At the DFT (r2SCAN) level, KCu2NbS4 in Ama2 shows a highest phonon frequency of 459 cm-1, a highest longitudinal phonon frequency at gamma of 459 cm-1, a mean phonon frequency of 196 cm-1, a Debye temperature of the mean phonon frequency of 377 K, a widest phonon gap of 122 cm-1 and a zero point energy of 36.5 meV/atom.
According to r2SCAN+U, Cr2ReO6 in P42/mnm has an energy above hull of 11 meV/atom, a density of 6.94 g/cm³ and a formation energy with spin-orbit coupling of -2.135 eV/atom.
According to HSE06 + SOC, mobile electrons in high-BaSi2O5 has a Seebeck coefficient at 600 K (doping 1e+18 per cm³) of -488 μV/K, a Seebeck coefficient at 600 K (doping 1e+19 per cm³) of -293 μV/K and a Seebeck coefficient at 600 K (doping 1e+20 per cm³) of -120 μV/K.
According to DFT (r2SCAN), La5B4N9 in Pbcm (at 300 K) has a lattice thermal conductivity within one 100 nm grain (a) of 1.5 W/(m K), a lattice thermal conductivity within one 100 nm grain (b) of 1.5 W/(m K) and a lattice thermal conductivity within one 100 nm grain (c) of 1.8 W/(m K).
According to DFT (r2SCAN), PdGeS in Pca2_1 (remark: signs depend on the cell's orientation) has a piezoelectric stress coefficient (e15) of 0.27 C/m², a piezoelectric stress coefficient (e24) of 0.16 C/m², a piezoelectric stress coefficient (e31) of 0.58 C/m², a piezoelectric stress coefficient (e32) of -0.07 C/m² and a piezoelectric stress coefficient (e33) of -0.18 C/m².
According to r2SCAN+U+rVV10 and HSE06, Rb2MnCl6 in Fm-3m has a static permittivity of 5.5.
According to DFT (r2SCAN), Cr2VS4 in Cm (at 600 K) has a cubic forces at classical thermal displacements percent of harmonic of 23, a four phonon percent of heat carrying phonons scattering of 7 and a tunnelling percent of conductivity of 3.
According to r2SCAN and r2SCAN+rVV10, La5InTe8 in I-4 has a static permittivity of 24.5.
According to r2SCAN+rVV10, Hg5Se4S in R3m has a percent change of axes for 1 percent of volume (a) of 0.34 and a percent change of axes for 1 percent of volume (c) of 0.32.
According to r2SCAN+rVV10 and r2SCAN, Ag2HgSiTe3Se in Cm has a largest shear thickness coupling k2 of 18.7 %, a largest clamped film e31f of 0.81 C/m² and a largest harvesting figure of 4.9 GPa.
At the DFT (r2SCAN) level, Ca2Cu(PO4)2 in P-1 (remark: without LO-TO splitting) shows a top optical phonon of 1083 cm-1.
According to DFT (r2SCAN), In3AlSb4 in I-42m has a Frohlich mass (hole) of 0.27 m_e and a Frohlich mass (electron) of 0.039 m_e.
At the DFT (r2SCAN) level, GeSiON2 in P2_1 shows an elastic constant (C11) of 218 GPa, an elastic constant (C12) of 38.6 GPa, an elastic constant (C13) of 66.8 GPa, an elastic constant (C22) of 292 GPa, an elastic constant (C23) of 21.0 GPa and an elastic constant (C33) of 183 GPa.
According to r2SCAN+U + SOC, TiNb3O6 in R-3 (remark: The undoped crystal's own electrons and holes change the coefficient by 10 μV/K or more up to 10¹⁸ per cm³ at 600 K and up to 10²⁰ at 900 K, and the second set's often at heavier doping and lower temperature too. Those values hang on the gap, and on giving electrons and holes the same relaxation time. HSE06 gives these bands a gap of 1.36 eV) has a undoped Seebeck coefficient (a, 600 K) of 242 μV/K, a undoped Seebeck coefficient (a, 900 K) of 177 μV/K, a undoped Seebeck coefficient (c, 600 K) of -378 μV/K and a undoped Seebeck coefficient (c, 900 K) of -265 μV/K.
At the PBEsol on HSE06 bands + SOC level, hole carriers in LiNbO3-type LiTaO3 shows a density of states mass of all valleys at 300 K of 4.5 m_e, an effective density of states at 300 K of 24 ×10¹⁹ per cm³, a modelled Seebeck coefficient at 1e18 per cm3 at 300 K of 640 μV/K, a modelled highest power factor at 300 K of 6.1 μW/(cm K²), an electronic permittivity of 4.30 and a static permittivity of 37.4.
According to hybrid DFT (HSE06), Ag5(AsO4)Se in P4/nmm has an electronic permittivity of 5.67, a refractive index of 2.38, a birefringence of 0.138, a reflectance below the gap of 0.167 and an electronic polarisability of 26.1 Å³ per formula unit.
According to DFT (r2SCAN), Sr4Cu2WMoO12 in P4/m has a rms displacement along one axis at 298 K (Sr) of 0.090 Å, a rms displacement along one axis at 298 K (Cu) of 0.073 Å, a rms displacement along one axis at 298 K (W) of 0.060 Å, a rms displacement along one axis at 298 K (Mo) of 0.062 Å and a rms displacement along one axis at 298 K (O) of 0.096 Å.
According to r2SCAN + SOC, hole carriers in InSbS in Cm (remark: The undoped crystal's own electrons and holes change the coefficient by 10 μV/K or more up to 10¹⁸ per cm³ at 900 K, and the second set's often at heavier doping and lower temperature too. Those values hang on the gap, and on giving electrons and holes the same relaxation time. r2SCAN usually makes a gap too narrow. HSE06 gives these bands a gap of 1.22 eV) has a Seebeck coefficient at 600 K (doping 1e+18 per cm³) of 583 μV/K, a Seebeck coefficient at 600 K (doping 1e+19 per cm³) of 385 μV/K, a Seebeck coefficient at 600 K (doping 1e+20 per cm³) of 192 μV/K and a Seebeck coefficient at 600 K (doping 1e+21 per cm³) of 61 μV/K.
At the DFT (r2SCAN) level, Ba5V3O12Cl in P6_3/m (at 300 K) shows a median free path (heat carriers) of 21 nm, a median speed (heat carriers) of 2.3 km/s and a median lifetime (heat carriers) of 7.7 ps.
At the DFT (r2SCAN) level, Sr2RhRuO6 in R-3 shows a rms displacement along one axis at 298 K (Sr) of 0.081 Å, a rms displacement along one axis at 298 K (Rh) of 0.051 Å, a rms displacement along one axis at 298 K (Ru) of 0.051 Å and a rms displacement along one axis at 298 K (O) of 0.092 Å.
According to HSE06 + SOC, electrons in Y2Ti2O5Se2 in I4/mmm has a Seebeck coefficient at 600 K (doping 1e+18 per cm³) of -625 μV/K, a Seebeck coefficient at 600 K (doping 1e+19 per cm³) of -427 μV/K, a Seebeck coefficient at 600 K (doping 1e+20 per cm³) of -230 μV/K and a Seebeck coefficient at 600 K (doping 1e+21 per cm³) of -57 μV/K.
According to HSE06 + SOC, RhSiTe in P2_1/c has a undoped carriers of each sign (600 K) of 7.8e+15 per cm³ and a undoped carriers of each sign (900 K) of 4.5e+17 per cm³.
At the r2SCAN and r2SCAN+rVV10 level, ZrOTe in P4/nmm shows an electronic permittivity of 10.6, an ionic permittivity of 9.08, a refractive index of 3.26, a birefringence of 0.777, a reflectance below the gap of 0.281 and an electronic polarisability of 10.9 Å³ per formula unit.
At the DFT (r2SCAN) level, Ba3ZrNb2O9 in P-3m1 shows a rms displacement at 298 K (O, c) of 0.081 Å and a rms displacement at 298 K (O, perpendicular to c) of 0.081 Å.
At the r2SCAN+U and HSE06 level, Na2V(SO4)F3 in P-1 shows a static permittivity of 6.2.
At the HSE06 + SOC level, mobile electrons in Mg2TeSe in I-42d shows a Seebeck coefficient at 300 K (doping 1e+18 per cm³) of -284 μV/K, a Seebeck coefficient at 300 K (doping 1e+19 per cm³) of -114 μV/K and a Seebeck coefficient at 300 K (doping 1e+20 per cm³) of -37 μV/K.
According to hybrid DFT (HSE06), hole carriers in TmMgGa in P-62m has a Seebeck coefficient at 900 K (doping 1e+18 per cm³) of -36 μV/K, a Seebeck coefficient at 900 K (doping 1e+19 per cm³) of -36 μV/K, a Seebeck coefficient at 900 K (doping 1e+20 per cm³) of -33 μV/K and a Seebeck coefficient at 900 K (doping 1e+21 per cm³) of 27 μV/K.
At the DFT (r2SCAN) level, MgB4 in Pnma shows a vibrational free energy (50 K) of 110 meV/atom, a vibrational free energy (100 K) of 110 meV/atom, a vibrational free energy (200 K) of 106 meV/atom, a vibrational free energy (298 K) of 99 meV/atom, a vibrational free energy (600 K) of 48 meV/atom and a vibrational free energy (1000 K) of -69 meV/atom.
According to r2SCAN + SOC, hole carriers in Sr4MgSi2N6 in Fddd has a Seebeck coefficient at 600 K (doping 1e+18 per cm³) of 740 μV/K, a Seebeck coefficient at 600 K (doping 1e+19 per cm³) of 542 μV/K, a Seebeck coefficient at 600 K (doping 1e+20 per cm³) of 343 μV/K and a Seebeck coefficient at 600 K (doping 1e+21 per cm³) of 150 μV/K.
According to r2SCAN+U, perovskite TmCrO3 (at 600 K) has a lattice thermal conductivity within one 100 nm grain (a) of 3.2 W/(m K), a lattice thermal conductivity within one 100 nm grain (b) of 2.8 W/(m K) and a lattice thermal conductivity within one 100 nm grain (c) of 2.9 W/(m K).
At the r2SCAN+rVV10 level, MgBeSn2As4 in I-4 (remark: without LO-TO splitting) shows a top optical phonon of 488 cm-1.
At the DFT (r2SCAN) level, D019 WIr3 in P6_3/mmc (remark: without LO-TO splitting) shows a top optical phonon of 198 cm-1.